At the HSE level, trigonal Cr2BiTe6 [P-31m, no. 162] (ferromagnetically ordered) shows a largest spin moment on one atom of 3.158 μB.